{"formula": "Cd2InSbO6", "sg": "R3", "case": "Li incorporated on the Cd sublattice (Li(Cd)) (3-fold site), substituted fraction x = 1/6", "xc": "mBEEF", "remark": "doubtful: the moment doesn't fit the electron count, so bands are partly filled on this k-mesh", "cell spin magnetic moment [μ_B]": 0.877, "maximum local spin moment [μ_B]": 0.121}